DFT results

## MgCdS2 (space group R3m), +0.75% biaxial strain in the (0001) plane
HSE06 results
computed band gap: 2.96 eV

## Ba$_2$CrNbSO$_5$ (space group I4mm, no. 107)
r2SCAN results
remark: not the ground state; without LO-TO splitting
top optical phonon: 688 cm⁻¹

## MgHg$_2$ZnTe$_4$ (space group R3m, no. 160)
PBEsol results
remark: doubtful: the gap is so narrow that the bands may be crossed or inverted
computed smallest direct gap: 0.120 eV

## Ba$_2$HgTe$_2$F$_2$ (space group P$\bar{4}$m2, no. 115)
SevenNet-0 (machine-learned potential) results
elastic constant C44: 13.79 GPa
Poisson's ratio (Hill average): 0.335
longitudinal speed of sound in a polycrystal: 2.792 km/s
transverse speed of sound in a polycrystal: 1.391 km/s
elastic Debye temperature: 150.4 K